Ge2HfNb in P-6m2, no. 187, at 5 gigapascals
functional: HSE12
calculated energy band gap: 0.00 eV

SiTi5 in P-62m, no. 189, at 5 gigapascals
functional: PBEsol+DMFT
long-time d-shell moment in the paramagnet (maximum over sites): 0.148 μ_B
maximum instantaneous local moment of a d shell: 1.668 μ_B
quasiparticle mass enhancement factor m*/m_b: 1.190

Mn3Ni5 in Cmmm, no. 65, uniaxially strained by +2% along [010]
functional: PBEsol
calculated energy band gap: 0.00 eV

C2GeNi4Sc2Si in Amm2, no. 38
functional: r2SCAN
remark: doubtful: the average over energy may be far from the value at the Fermi level itself, and can even change the other way
near-Fermi-level density of states (DOS, window half-width ≈ 0.2 eV): 0.694 states/eV per atom

C4H11NO2S in Pmn2_1, no. 31, sheared by +2.25% between the [100] and [001] axes
functional: HSE06+D3
calculated energy band gap: 7.79 eV

Ti2VNi3 in R-3m
functional: LDA
near-Fermi-level density of states (DOS, window half-width ≈ 0.2 eV): 1.377 states/eV per atom

N2NbTa in P-3m1, no. 164
functional: PBEsol
mean atomic volume: 10.6 Å3/atom

titanium diselenide in R-3m, no. 166, at 8 gigapascals
functional: r2SCAN+D3(BJ)
a-axis length: 3.418 Å
unit-cell edge length c: 18.16 Å
mass per unit volume: 5.580 g cm⁻³
mean nearest-neighbour (NN) spacing: 2.494 Å
minimum first-shell coordination distance d_min of Se: 2.494 Å
maximum first-shell Se–neighbour separation r_max: 2.494 Å
measured: TiSe2 (hexagonal, P-3m1) at ambient pressure: density 5.26 g/cm³

Bi2Cd4O in I4/mmm, no. 139, using the Ca4Bi2O cell parameters
functional: r2SCAN
mean nearest-neighbour (NN) spacing: 2.689 Å
first-shell ⟨d⟩ at the Cd site: 2.443 Å

Cd2Pb3S3Se2 in Imm2, no. 44, using the Mg2Pb3S3Se2 cell parameters
functional: PBEsol
mean nearest-neighbour (NN) spacing: 2.779 Å
average distance from the Cd site to its 6 nearest neighbors: 2.809 Å

scheelite-type CaMoO4 in I41/a, -0.8% biaxial strain in the (100) plane
functional: BEEF-vdW
harmonic mean of the directional hole effective masses: 2.372 m₀
energy relative to the unstrained structure: 0.883 meV atom⁻¹
average in-plane stress (tensile positive): -1.015 GPa

Ag2GaY4Zn in R-3m, no. 166
functional: HSE06
mean atomic volume: 23.8 Å3/atom